{"compound": "Hf2TiNbSi8", "space_group": "Pm", "system": "Sc substituting for Hf (site 1 of 2), 1 in 4", "method": "rev-vdW-DF2", "remark": "doubtful: it includes the strain energy of another functional's geometry", "substitution energy E_sub [eV]": -0.14}